Computed values

Ni4Au2Si7 [C2/m], (010) surface, ending in Ni4Au2Si7 over Ni4Au2Si7 / DFT (r2SCAN) / work function 4.92 eV